## amorphous indium gallium zinc oxide with an atomic ratio of In:Ga:Zn = 3:1:2, O atom (bonded to 3 In and 1 Zn; 3.70 Å from the defect) at an O vacancy (charge +2; the missing O was bonded to 2 In, 1 Ga and 1 Zn; nearest metals In at 2.0 Å, Ga at 2.1 Å, In at 2.6 Å, Zn at 2.8 Å and Zn at 3.2 Å)
r2SCAN results
remark: such values missed their lab check; a learned potential made the glass; includes a lasting rearrangement of the glass
electric quadrupole coupling constant C_Q of the O-17 nucleus: 1.76 MHz
asymmetry η$_Q$ of the quadrupole coupling tensor: 0.30

## HfZrO4 (Pc), La on Zr's site next to Ta on Hf's site, polar orthorhombic phase, Hf and Zr in alternate (001) planes, charge +1, spin 1/2, about C1 symmetry, nucleus: Zr with 7 O at 2.02 to 2.27 Å, 2.12 Å from the atom with the most spin
HSE06 results
remark: a lower, rearranged state exists; the isotropic part lacks core polarization
Zr-91 spin-dipolar hyperfine constant A$_{dip}$ (A∥ = A$_{iso}$ + 2A_dip): -0.85 MHz

## beta-Ga$_2$O$_3$, substitutional Ag on the Ga site (Ag$_{\mathrm{Ga}}$), charge -2, on the Ga site with 6 O at 1.94 to 2.07 Å, atom: O with 2 Ga at 1.78 Å and 1 Ag at 2.21 Å, 2.2 Å from the defect
r2SCAN results
ground-state q$_{Bader}$(O): -1.27 e
O Bader charge variation ΔQ with respect to the perfect lattice: 0.03 e

## HfSiO$_4$ (I4$_1$/amd), Si-on-Hf antisite neighboring a Si-on-Hf antisite (Si$_{\mathrm{Hf}}$–Si$_{\mathrm{Hf}}$), charge +1, spin 1/2, about C1 symmetry, nucleus: Hf with 8 O at 2.11 to 2.28 Å, 4.55 Å from the atom with the most spin
HSE06 results
remark: the isotropic part lacks core polarization
¹⁷⁷Hf A-tensor eigenvalue of smallest magnitude: -1.17 MHz
hafnium-177 hyperfine interaction tensor eigenvalue with the middle absolute value: -1.27 MHz
¹⁷⁷Hf A-tensor eigenvalue of largest magnitude: -1.36 MHz

## Hf adatom on a free-standing 1H-MoSe$_2$ monolayer with two neighbouring V_Se2 column vacancies, top and bottom Se missing in each, relaxed adsorption geometry
r2SCAN+rVV10 results
Bader charge on the Hf atom: 1.40 e
Hirshfeld moment on Hf: 0.00 μB
net spin magnetization: 0.0 μB
shortest hafnium–selenium distance: 2.62 Å
shortest hafnium–molybdenum distance: 2.63 Å

## reaction Al(CH3CH(CH2)CH3)2(MeCp)* → Al(CH3CH(CH2)CH3)2* + (MeCp)* on Al-terminated D023-ZrAl3(110)
RPBE//rev-vdW-DF2 results
remark: the top lies below the separated reactants or products
saddle-point energy with respect to the gaseous reactant: 0.38 eV

## Nb4N3 (I4/mmm), H migration by the interstitial mechanism, no tunneling, direction unspecified
r2SCAN + harmonic transition-state theory results
remark: not checked against measurements; a lower path may have been missed
deuterium-to-hydrogen diffusivity ratio at 100 °C: 2.44
deuterium-to-hydrogen diffusivity ratio at 400 °C: 1.25
deuterium-to-hydrogen diffusivity ratio at 800 °C: 0.92

## diamond cubic Si (Fd-3m), C on Si's site next to Pt on Si's site, in its lowest form at each charge
HSE06 results
formation energy change ΔE$_{form}$ of the defect in charge state 0 for a -1.5% hydrostatic change in cell volume: -264 meV
formation energy change ΔE$_{form}$ of the defect in charge state 0 for a +1.5% hydrostatic change in cell volume: 255 meV
formation energy relative to the unstrained crystal at -2% biaxial strain in the (001) plane, most stable orientation, defect charge 0: -503 meV
formation energy relative to the unstrained crystal at +2% biaxial strain in the (001) plane, most stable orientation, defect charge 0: 386 meV
formation energy at -1% strain under [110] uniaxial stress relative to the unstrained crystal, charge state 0, energetically most favourable orientation: -173 meV
formation energy at +1% strain under [110] uniaxial stress relative to the unstrained crystal, charge state 0, energetically most favourable orientation: 30 meV

## CuCp adsorbed on Al/Cu-terminated θ-CuAl2(101)
rev-vdW-DF2 results
remark: this method missed its lab check
formation energy relative to Cu(s), CH$_4$(g) and H$_2$(g): 5.10 eV

## subsurface interstitial S under the Si-terminated ZrSi2(021) surface, axes c < a < b, 1.6 S atoms/nm², most stable site 2.58 to 5.16 Å deep
r2SCAN+rVV10 on rescaled rev-vdW-DF2 geometries results
remark: the same calculation in rev-vdW-DF2 missed its lab check on pure metals; metastable, as a structure with a displaced host atom lies over 1 eV lower
sulfur absorption energy from H$_2$S gas with release of H$_2$ gas (positive = endothermic): 4.49 eV
ΔE vs. S(ads): 6.60 eV

## AlSb (F-43m) with Cd on 3.12% of the Al sites (5.4×10²⁰ cm⁻³), periodic array of neutral dopants, at the undoped r2SCAN+rVV10 lattice, no spin-orbit coupling
LAK on r2SCAN geometries results
remark: the same calculation in HSE06 missed its lab check
optical effective mass of the undoped host at the same hole concentration in the rigid-band approximation: 0.421 m_e
rigid-band unscreened plasma energy of the pristine host at equal hole density: 1.32 eV

## F-covered Ta(110) (3.3 F atoms per nm² on the terrace), etch step *TaF + *F → TaF2(g) (the Ta is an adatom, and takes F from the terrace), 1.23 nm² surface cell
transition-state theory on r2SCAN+rVV10 results
remark: not checked against measurements; a higher saddle may lie on the way; the products lie above the transition state
log10(k/s⁻¹) for barrier crossing at 25 °C: 3.0
log10(k/s⁻¹) for barrier crossing at 250 °C: 7.2
log10(k/s⁻¹) for barrier crossing at 600 °C: 9.4

## 4H-SiC (P63mc), As on Si's site next to a vacancy of Si, on the hexagonal site of Si and the quasi-cubic site of Si, net spin 1 μB at charge -2 and 0 μB at charge -3, in a metastable form at charge -2
DD-r2SCAN results
remark: such values missed their lab check
spectral width of the emission at T = 0 K (h⁺ capture, initial q = -3): 0.40 eV

## intermediate of the gas-phase ligand exchange Co(Me-amd)2 + AlH3 → CoH(Me-amd) + AlH2(Me-amd), quartet, with both the old and the new bonds; Me-amd: N,N'-dimethylacetamidinate
PW6B95-D3(BJ)//ωB97X-D3(BJ) results
remark: not checked against measurements
relative enthalpy at 298 K (vs. separated reactants): -220.6 kJ/mol

## an O vacancy near the interface of HfO2 on GaAs(110), 2.0 Å into the amorphous HfO2 from interface 1, the upper (110) face of GaAs against HfO2, at a site bonded to 3 Hf
HSE06 results
remark: one site in one model; this method missed its lab check
energy of the +1/0 transition level relative to the valence-band edge of GaAs: 0.51 eV
E$_c$ − E(+1/0), GaAs: 0.74 eV
(+1/0) charge transition level above the a-HfO$_2$ VBM: 3.97 eV
separation between the amorphous HfO$_2$ conduction-band edge and the +1/0 trap level, E$_C$ − E$_t$: 1.58 eV

## IrSi (Pnma), La on Ir's site
RPBE on r2SCAN geometries results
remark: not checked against measurements
defect formation energy of dissolved La, chemical potentials fixed by bulk La and bulk Ir: 2.61 eV

## O vacancy close to the Si(001)/HfSiO$_4$ interface, 2.7 Å into the amorphous HfSiO4 from interface 1, the upper (001) face of Si against HfSiO4, total charge 0, reaction: the O vacancy + H2 → 2 H on its cations
HSE06 results
remark: one path at one site in one model; an end point may not be fully relaxed; more than one step, with one saddle converged; the path dips below its end; the end differs between HSE06 and r2SCAN; not checked against measurements
reverse reaction barrier: 1.46 eV

## W(110) with 0.9 I per nm² on its terrace, etch step *W + *I → WI(g) (the W is an adatom, and takes I from the terrace), 1.13 nm² cell
transition-state theory on r2SCAN+rVV10 results
remark: not checked against measurements; a higher saddle may lie on the way; the products lie above the transition state; the saddle may be that of another motion
log10(k/s⁻¹) for barrier crossing at 25 °C: 0.7
log10(k/s⁻¹) for barrier crossing at 250 °C: 5.7
log10(k/s⁻¹) for barrier crossing at 600 °C: 8.4

## HCOOH* dissociating into COOH* and H* on Mo (110) precovered with 1.1 methylbenzene per square nanometre, surface cell area 1.75 nm²
optB88-vdW//rev-vdW-DF2 results
remark: the same calculation in rev-vdW-DF2 missed its lab check on clean surfaces' barriers; the barrier may be too high, as the path starts above the reactants' lowest state; any barrier to entering the layer is left out
saddle-point energy with respect to the gaseous reactant: -1.28 eV

## substitutional Zn on an Hf site near the amorphous HfO$_2$/amorphous InGa$_3$Zn$_2$O$_8$ interface, distance to interface 2 = 1.3 Å, in a-HfO$_2$, O coordination number 6
HSE06 results
remark: one site in one model
net spin magnetic moment in charge state +2: 0.00 μB
nearest-neighbor distance of the Zn atom, to O, charge state +2: 1.954 Å
IAO charge of the Zn atom, charge state +2: 1.51 e

## bilayer of GaSe-type GaInTe2 (Te-Ga-In-Te from the bottom) in AbbA CbbC stacking, stacking written from the bottom layer up, anion sites capitalized
optB86b-vdW results
remark: not checked against measurements; sensitive to the choice of valence shells
ΔE relative to AbbA BaaB stacking: -6.55 meV per unit cell
vertical distance between the nearest atomic planes of adjacent layers: 3.240 Å

## 5-atom Zn cluster on the clean buckled-dimer Ge(100)-p(2×2) surface, energetically best arrangement flat on the substrate
r2SCAN+rVV10 results
smallest Zn-Zn separation within the cluster: 2.40 Å
d$_{min}$(Ge_surf): 2.45 Å
sum of the Bader charges of the cluster atoms: 1.03 e
total Hirshfeld spin moment of the cluster: 0.0 μB
cluster–support adhesion energy, E$_{adh}$ (gas-phase cluster fixed in the adsorbed geometry as reference, positive for binding): 7.46 eV

## amorphous indium gallium zinc oxide with an atomic ratio of In:Ga:Zn = 2:1:2, O atom (bonded to 1 In, 1 Ga and 2 Zn; 3.61 Å from the defect) at an O vacancy (charge 0; the missing O was bonded to 2 In and 1 Ga; nearest metals In at 1.5 Å, In at 2.0 Å, Ga at 2.1 Å, Ga at 3.2 Å and Zn at 3.4 Å)
r2SCAN results
remark: not checked against measurements; a learned potential made the glass; with the core hole its sign may differ
initial-state O 1s core-level binding energy shift relative to the O average in the defect-free film: 0.01 eV
initial-state O 1s core-level binding energy shift relative to the same atom in the defect-free structure: -0.48 eV

## α-quartz SiO$_2$, substitutional Hf on the Si site neighboring the F interstitial (Hf$_{\mathrm{Si}}$–F$_{\mathrm{i}}$), N↑ − N↓ equivalent to 1 μB at q = 0 and 0 μB at q = -1, higher-lying local minimum at q = 0
r2SCAN results
remark: from an extrapolated curve; such barriers missed their lab check, and real ones can be far lower
classical activation energy for hole capture at charge -1, from the CC diagram: 0.01 eV